Calculated properties

We ran RPBE//rev-vdW-DF2 on the reaction Ir(cod)(Cp)* → Ir(cyclo[CCH2CH2CHCHCH2CH2CH])(Cp)* + H* on Ir(211) precovered with 1.6 (Cp) per nm² (1.82 nm² cell, cod: 1,5-cyclooctadiene) (remark: the barrier may be far too high, as the path may not begin at the reactant's lowest pose; any barrier to entering the layer is left out) and found that its apparent activation energy relative to the gas-phase reactant is 1.03 eV.
We ran RPBE//rev-vdW-DF2 on Rh(acac)(CO)2* → Rh(acac)(CO)* + CO* (acac = acetylacetonate) on Rh(211) with a preadsorbed CH3 layer of 5.6 per nm² (1.78 nm² cell, acac: acetylacetonate) and found that its apparent activation energy relative to the gas-phase reactant is 1.24 eV and its difference in gas-referenced transition-state energy between the covered and clean surfaces (covered − clean) is 2.85 eV.
We ran r2SCAN+rVV10//rev-vdW-DF2 on the reaction MoCp(CO)2(NO)* → Mo(cyclo[CCHCHCHCH])(CO)2(NO)* + H* on Mo(110) precovered with 4.6 NH per nm² (1.75 nm² cell) (remark: the same calculation in rev-vdW-DF2 missed its lab check on clean surfaces' barriers; the barrier may be far too high, as the path may not begin at the reactant's lowest pose) and found that its apparent activation energy relative to the gas-phase reactant is -4.66 eV and its difference in gas-referenced transition-state energy between the covered and clean surfaces (covered − clean) is 0.05 eV.
We ran r2SCAN+rVV10//rev-vdW-DF2 on the reaction Co(tmeda)Cl2* → Co(CH3N(CH3)CH2CHN(CH3)CH3)Cl2* + H* on Si-terminated CoSi2(111) precovered with 16.1 Si per nm² (1.49 nm² cell, tmeda: tetramethylethylenediamine) (remark: the same calculation in rev-vdW-DF2 missed its lab check on clean surfaces' barriers; only an estimate, as no saddle converged; a reactant or product has no intact minimum) and found that its apparent activation energy relative to the gas-phase reactant is -0.86 eV.
We ran optB88-vdW//rev-vdW-DF2 on the step SiH2I2* → SiH2I* + I* on O-precovered CsCl-type RuSi(110) (Ru/Si termination, 12.3 O nm⁻²) (0.97 nm² cell) (remark: the same calculation in rev-vdW-DF2 missed its lab check on clean surfaces' barriers; the layer has a lower arrangement that the search missed; the surface itself rearranges; counts from the reactant's rearranged layer; the search may have missed a lower arrangement of the layer; may include a further rebuilding of the surface) and found that its apparent activation energy relative to the gas-phase reactant is 0.80 eV.
We ran RPBE//rev-vdW-DF2 on the reaction Al(CH3CH(CH2)CH3)3* → Al(CH3CH(CH2)CH3)2* + CH3CH(CH2)CH3* on Al-terminated RuAl(100) precovered with 1.9 tmm per nm² (1.61 nm² cell, tmm: trimethylenemethane) (remark: any barrier to entering the layer is left out) and found that its apparent activation energy relative to the gas-phase reactant is 2.18 eV.
We ran r2SCAN+rVV10//rev-vdW-DF2 on the decomposition of SiH3CH3* to SiH2CH3* + H* over silicon-terminated tetragonal MoSi2(112) with preadsorbed bromine (6.5 atoms/nm²) (1.24 nm² cell) (remark: the same calculation in rev-vdW-DF2 missed its lab check on clean surfaces' barriers; the layer has a lower arrangement that the search missed; the surface itself rearranges; the layer rearranges into a higher form than its reference, and a lower one may exist) and found that its apparent activation energy relative to the gas-phase reactant is 0.82 eV.